At the rev-vdW-DF2 level, NHNH on the (111) surface of molybdenum shows a shortest adsorbate-to-substrate N–Mo bond distance of 2.13 Å, a N–H bond length in the adsorbate of 1.03 Å and a N–N bond distance in the adsorbate of 1.42 Å.